DFT results

Cs2LiAgThO4 (Cm) by DFT-r2SCAN (remark: doubtful) -> hole mass (harmonic mean over directions) 2.437 m_e
GeNb3C3Sn (R3m) by DFT-r2SCAN -> density of states within about 0.2 eV of the Fermi level 0.617 states/eV per atom
Ga2TeSe (R-3m), +3% shear strain between [11-20] and [1-100] by optB86b-vdW -> density of states within about 0.2 eV of the Fermi level 0.403 states/eV per atom, mean Fermi velocity 9.397 10⁵ m/s
NbNiSi (P4/nmm) by DFT-r2SCAN -> volume 13.5 Å³/atom
La2NCl (R-3m), on the lattice of La2CCl by HSE03+SOC -> density of states within about 0.2 eV of the Fermi level 0.309 states/eV per atom, mean Fermi velocity 3.800 10⁵ m/s
petříčekite (copper diselenide) by DFT-PBEsol -> electron-phonon coupling constant λ 0.485, electrons' mean free path at 300 K 5.500 nm
ZrPd2In (Fm-3m) by revTPSS -> volume 17.5 Å³/atom
tetragonal silver gallium disulfide by AM05 -> calculated smallest direct gap 1.028 eV; vs experiment: band gap 2.56 eV